Simulation summary

LAK on r2SCAN geometries gives an O atom (bonded to 1 In and 2 Ga; 3.22 Å from the defect) at an O vacancy (charge 0; the missing O was bonded to 1 In and 2 Ga; nearest metals Ga at 1.7 Å, In at 1.8 Å, Ga at 2.4 Å, Ga at 3.4 Å and Ga at 3.4 Å) in amorphous InGaO_x (In/Ga = 1/2) (remark: such values missed their lab check; a learned potential made the glass; it may ionize in a larger cell) a C_Q (e²qQ/h) of ¹⁷O of 4.25 MHz. LAK on r2SCAN geometries predicts that an O atom (bonded to 3 Ga; 2.49 Å from the defect) at interstitial H (charge -1; as a hydroxyl; nearest metals Ga at 2.6 Å, Ga at 2.6 Å, Ga at 2.8 Å, Ga at 2.8 Å and In at 3.0 Å) in amorphous InGaO_x (In/Ga = 1/5) (remark: such values missed their lab check; a learned potential made the glass; the structure isn't a minimum in HSE06; metals trap two of the electrons, and in HSE06 such forms are almost never as stable as charge +1; includes a lasting rearrangement of the glass) has a C_Q (e²qQ/h) of ¹⁷O of 4.06 MHz. HSE06 on r2SCAN geometries predicts that an O atom (bonded to 3 In and 1 Zn; 2.79 Å from the defect) at an O vacancy with one H 2.9 Å away (charge -1; as H on metal; the missing O was bonded to 2 In, 1 Ga and 1 Zn; the metals nearest to the vacant site are In at 1.4 Å, Ga at 1.7 Å, In at 2.5 Å, Zn at 2.5 Å and In at 3.6 Å) in a-InGaZnO (In:Ga:Zn = 3:1:1) (remark: such values missed their lab check; a learned potential made the glass; metals trap two of the electrons, and in HSE06 such forms are almost never as stable as charge +1) has a C_Q (e²qQ/h) of ¹⁷O of 3.04 MHz. DFT-r2SCAN gives an O atom (bonded to 3 In and 1 Zn at 1.97 to 2.17 Å) in amorphous In-Ga-Zn oxide (In:Ga:Zn = 3:2:1) (defect-free, quenched sample 8) (remark: such values missed their lab check; a learned potential made the glass; the sign means little, as η is near 1) a C_Q (e²qQ/h) of ¹⁷O of 2.83 MHz and an EFG tensor asymmetry of 0.95. HSE06 on r2SCAN geometries gives an O atom (bonded to 3 In and 1 Zn; 2.79 Å from the defect) at interstitial H (charge -1; as a hydroxyl; nearest metals Zn at 2.4 Å, In at 2.5 Å, Zn at 2.8 Å, Zn at 2.8 Å and Zn at 2.9 Å) in amorphous In-Zn oxide (In:Zn = 2:1) (remark: such values missed their lab check; a learned potential made the glass; it may ionize in a larger cell; metals trap two of the electrons, and in HSE06 such forms are almost never as stable as charge +1; includes a lasting rearrangement of the glass) a C_Q (e²qQ/h) of ¹⁷O of 2.73 MHz. HSE06 on r2SCAN geometries gives an O atom (bonded to 2 Ga and 1 Zn; to 2 Ga and 2 Zn without the defect; 3.10 Å from the defect) at interstitial H (charge -1; as a hydroxyl; nearest metals Ga at 2.5 Å, Zn at 2.6 Å, Zn at 2.7 Å, Zn at 2.8 Å and Ga at 2.8 Å) in amorphous GaZnO_x (Ga/Zn = 1/2) (remark: such values missed their lab check; a learned potential made the glass; metals trap two of the electrons, and in HSE06 such forms are almost never as stable as charge +1; the sign means little, as η is near 1) a C_Q (e²qQ/h) of ¹⁷O of -3.51 MHz. HSE06 on r2SCAN geometries gives an O atom (bonded to 4 In; 3.64 Å from the defect) at interstitial H (charge +1; as a hydroxyl; nearest metals In at 2.8 Å, Zn at 2.8 Å, In at 2.9 Å, Ga at 3.4 Å and In at 3.7 Å) in amorphous In-Ga-Zn oxide (In:Ga:Zn = 10:1:1) (remark: such values missed their lab check; a learned potential made the glass; includes a lasting rearrangement of the glass) a C_Q (e²qQ/h) of ¹⁷O of -1.74 MHz. HSE06 on r2SCAN geometries predicts that an O atom (bonded to 3 Ga; 3.22 Å from the defect) at an O vacancy (charge 0; the missing O was bonded to 3 Ga; nearest metals Ga at 1.6 Å, Ga at 1.7 Å, Zn at 3.4 Å, Zn at 3.4 Å and Ga at 3.5 Å) in amorphous GaZnO_x (Ga/Zn = 2/1) (remark: such values missed their lab check; a learned potential made the glass; includes a lasting rearrangement of the glass) has a C_Q (e²qQ/h) of ¹⁷O of 6.20 MHz. HSE06 on r2SCAN geometries gives an O atom (bonded to 2 In and 1 Ga; 2.95 Å from the defect) at interstitial H (charge -1; as H on metal; nearest metals Zn at 1.8 Å, In at 1.8 Å, Zn at 3.2 Å, Ga at 3.4 Å and Ga at 3.7 Å) in amorphous In-Ga-Zn oxide (In:Ga:Zn = 4:1:1) (remark: such values missed their lab check; a learned potential made the glass; usually not the lowest form at this charge; includes a lasting rearrangement of the glass; the sign means little, as η is near 1) a C_Q (e²qQ/h) of ¹⁷O of 3.50 MHz. DFT-r2SCAN predicts that an O atom (bonded to 2 In and 2 Zn; 2.98 Å from the defect) at an O vacancy holding one H (charge -1; as H on metal; the missing O was bonded to 3 In and 1 Zn; nearest metals In at 2.0 Å, In at 2.0 Å, Zn at 2.3 Å, In at 2.5 Å and In at 3.7 Å) in amorphous In-Ga-Zn oxide (In:Ga:Zn = 5:1:3) (remark: such values missed their lab check; a learned potential made the glass; it may ionize in a larger cell; metals trap two of the electrons, and in HSE06 such forms are almost never as stable as charge +1) has a C_Q (e²qQ/h) of ¹⁷O of 2.03 MHz and an EFG tensor asymmetry of 0.63. LAK on r2SCAN geometries predicts that an O atom (bonded to 3 Zn; to 4 Zn without the defect; 1.69 Å from the defect) at interstitial H (charge +1; as a hydroxyl; nearest metals Zn at 2.5 Å, Zn at 2.6 Å, Zn at 2.6 Å, Zn at 2.7 Å and Zn at 2.7 Å) in amorphous GaZnO_x (Ga/Zn = 1/5) (remark: such values missed their lab check; a learned potential made the glass; includes a lasting rearrangement of the glass) has a C_Q (e²qQ/h) of ¹⁷O of -2.77 MHz. HSE06 on r2SCAN geometries gives an O atom (bonded to 4 Zn at 1.93 to 2.03 Å) in amorphous InZnO_x (In/Zn = 1/3) (defect-free, quenched sample 7) (remark: such values missed their lab check; a learned potential made the glass) a C_Q (e²qQ/h) of ¹⁷O of -2.14 MHz. LAK on r2SCAN geometries gives an O atom (bonded to 2 In and 1 Ga; 3.52 Å from the defect) at interstitial H (charge -1; as H on metal; nearest metals Ga at 1.6 Å, Zn at 2.6 Å, Ga at 2.8 Å, Zn at 2.9 Å and In at 3.0 Å) in a-InGaZnO (In:Ga:Zn = 1:2:1) (remark: such values missed their lab check; a learned potential made the glass; usually not the lowest form at this charge; includes a lasting rearrangement of the glass) a C_Q (e²qQ/h) of ¹⁷O of 4.55 MHz. DFT-r2SCAN predicts that an O atom (bonded to 1 In and 2 Ga at 1.84 to 2.23 Å) in a-InGaZnO (In:Ga:Zn = 2:3:1) (defect-free, quenched sample 6) (remark: such values missed their lab check; a learned potential made the glass) has a C_Q (e²qQ/h) of ¹⁷O of 5.47 MHz and an EFG tensor asymmetry of 0.65. LAK on r2SCAN geometries predicts that an O atom (bonded to 2 Ga and 1 Zn; 3.21 Å from the defect) at an O vacancy holding one H (charge -1; as H on metal; the missing O was bonded to 2 Ga and 2 Zn; nearest metals Ga at 1.1 Å, Ga at 1.7 Å, Zn at 2.3 Å, Zn at 2.4 Å and Zn at 3.5 Å) in amorphous GaZnO_x (Ga/Zn = 1/1) (remark: such values missed their lab check; a learned potential made the glass; metals trap two of the electrons) has a C_Q (e²qQ/h) of ¹⁷O of 5.22 MHz. HSE06 on r2SCAN geometries gives an O atom (bonded to 2 In and 2 Zn at 2.06 to 2.17 Å) in a-InGaZnO (In:Ga:Zn = 2:1:3) (defect-free, quenched sample 7) (remark: such values missed their lab check; a learned potential made the glass) a C_Q (e²qQ/h) of ¹⁷O of 3.61 MHz. DFT-r2SCAN gives an O atom (bonded to 1 In and 3 Zn at 1.97 to 2.09 Å) in amorphous In-Zn oxide (In:Zn = 5:1) (defect-free, quenched sample 3) (remark: such values missed their lab check; a learned potential made the glass; the sign means little, as η is near 1) a C_Q (e²qQ/h) of ¹⁷O of -2.73 MHz and an EFG tensor asymmetry of 0.98. HSE06 on r2SCAN geometries predicts that an O atom (bonded to 2 Ga and 2 Zn; 2.93 Å from the defect) at an O vacancy with one H 2.2 Å away (charge -1; as H on metal; the missing O was bonded to 3 In and 1 Ga; the metals nearest to the vacant site are Ga at 1.6 Å, In at 2.2 Å, In at 2.5 Å, In at 2.5 Å and Ga at 3.4 Å) in a-InGaZnO (In:Ga:Zn = 2:1:2) (remark: such values missed their lab check; a learned potential made the glass; it may ionize in a larger cell; metals trap two of the electrons, and in HSE06 such forms are almost never as stable as charge +1) has a C_Q (e²qQ/h) of ¹⁷O of 2.82 MHz. DFT-r2SCAN predicts that an O atom (bonded to 3 Ga; 3.06 Å from the defect) at an O vacancy holding one H (charge +1; as H on metal; the missing O was bonded to 2 Ga and 1 Zn; nearest metals Ga at 1.7 Å, Zn at 2.0 Å, Ga at 2.5 Å, Ga at 2.8 Å and Ga at 3.2 Å) in amorphous GaZnO_x (Ga/Zn = 5/1) (remark: such values missed their lab check; a learned potential made the glass) has a C_Q (e²qQ/h) of ¹⁷O of 5.20 MHz and an EFG tensor asymmetry of 0.20. LAK on r2SCAN geometries predicts that an O atom (bonded to 2 Ga and 1 Zn; 2.67 Å from the defect) at an O vacancy with one H 2.2 Å away (charge -1; as H on metal; the missing O was bonded to 2 Ga and 1 Zn; the metals nearest to the vacant site are Ga at 1.6 Å, Ga at 1.6 Å, Zn at 2.1 Å, Ga at 3.2 Å and Zn at 3.4 Å) in amorphous InGaZnO4 (cooled at 3 K/ps) (remark: such values missed their lab check; a learned potential made the glass; metals trap two of the electrons, and in HSE06 such forms are almost never as stable as charge +1) has a C_Q (e²qQ/h) of ¹⁷O of 4.98 MHz. HSE06 on r2SCAN geometries gives an O atom (bonded to 3 In and 1 Ga; 3.99 Å from the defect) (the higher in coupling of 2 such) at interstitial H (charge -1; as H on metal; nearest metals Ga at 1.6 Å, In at 2.5 Å, In at 2.8 Å, In at 3.0 Å and Ga at 3.2 Å) in amorphous InGaO_x (In/Ga = 2/1) (remark: such values missed their lab check; a learned potential made the glass; usually not the lowest form at this charge) a C_Q (e²qQ/h) of ¹⁷O of 3.42 MHz. DFT-r2SCAN predicts that an O atom (bonded to 4 In; 2.46 Å from the defect) at an O vacancy with one H 3.4 Å away (charge -1; as H on metal; the missing O was bonded to 3 In and 1 Zn; the metals nearest to the vacant site are Zn at 1.6 Å, In at 1.9 Å, In at 1.9 Å, In at 2.8 Å and In at 3.4 Å) in amorphous InZnO_x (In/Zn = 1/1) (remark: such values missed their lab check; a learned potential made the glass; it may ionize in a larger cell; metals trap two of the electrons, and in HSE06 such forms are almost never as stable as charge +1) has a C_Q (e²qQ/h) of ¹⁷O of 2.42 MHz and an EFG tensor asymmetry of 0.53. DFT-r2SCAN predicts that an O atom (bonded to 3 Ga; 2.97 Å from the defect) at an O vacancy (charge +2; the missing O was bonded to 3 Ga; nearest metals Ga at 2.4 Å, Ga at 2.7 Å, Ga at 2.8 Å, Ga at 3.0 Å and Ga at 3.0 Å) in Ga$_2$O$_3$ in the amorphous phase (remark: such values missed their lab check; a learned potential made the glass) has a C_Q (e²qQ/h) of ¹⁷O of 5.99 MHz and an EFG tensor asymmetry of 0.27. DFT-r2SCAN gives an O atom (bonded to 2 In and 2 Zn; 2.85 Å from the defect) at an O vacancy (charge +2; the missing O was bonded to 1 In and 3 Zn; nearest metals Zn at 2.2 Å, Zn at 2.2 Å, Zn at 2.3 Å, In at 2.4 Å and Zn at 3.0 Å) in a-InGaZnO (In:Ga:Zn = 1:3:6) (remark: such values missed their lab check; a learned potential made the glass; includes a lasting rearrangement of the glass) a C_Q (e²qQ/h) of ¹⁷O of -2.35 MHz and an EFG tensor asymmetry of 0.63. HSE06 on r2SCAN geometries gives an O atom (bonded to 1 Ga and 3 Zn; 2.69 Å from the defect) at an O vacancy holding one H (charge +1; as H on metal; the missing O was bonded to 2 Ga and 2 Zn; nearest metals Ga at 1.8 Å, Ga at 1.9 Å, Zn at 2.5 Å, Zn at 2.7 Å and Zn at 3.3 Å) in amorphous In-Ga-Zn oxide (In:Ga:Zn = 1:1:4) (remark: such values missed their lab check; a learned potential made the glass; includes a lasting rearrangement of the glass) a C_Q (e²qQ/h) of ¹⁷O of -1.78 MHz. DFT-r2SCAN gives an O atom (bonded to 1 In, 1 Ga and 2 Zn at 1.96 to 2.17 Å) in amorphous In-Ga-Zn oxide (In:Ga:Zn = 1:4:1) (defect-free, quenched sample 7) (remark: such values missed their lab check; a learned potential made the glass) a C_Q (e²qQ/h) of ¹⁷O of 2.22 MHz and an EFG tensor asymmetry of 0.85. DFT-r2SCAN gives an O atom (bonded to 2 In and 2 Zn at 1.93 to 2.27 Å) in a-InGaZnO (In:Ga:Zn = 5:1:6) (defect-free, quenched sample 7) (remark: such values missed their lab check; a learned potential made the glass) a C_Q (e²qQ/h) of ¹⁷O of 2.15 MHz and an EFG tensor asymmetry of 0.51. DFT-r2SCAN gives an O atom (bonded to 1 In and 2 Zn at 1.94 to 2.10 Å) in amorphous InZnO_x (In/Zn = 1/2) (defect-free, quenched sample 6) (remark: such values missed their lab check; a learned potential made the glass) a C_Q (e²qQ/h) of ¹⁷O of 3.56 MHz and an EFG tensor asymmetry of 0.38. DFT-r2SCAN predicts that an O atom (bonded to 1 In and 2 Ga; 3.96 Å from the defect) at an O vacancy (charge +2; the missing O was bonded to 3 In; nearest metals In at 2.7 Å, In at 2.7 Å, Ga at 2.8 Å, In at 2.9 Å and In at 3.2 Å) in amorphous InGaO_x (In/Ga = 1/1) (remark: such values missed their lab check; a learned potential made the glass) has a C_Q (e²qQ/h) of ¹⁷O of 5.82 MHz and an EFG tensor asymmetry of 0.28.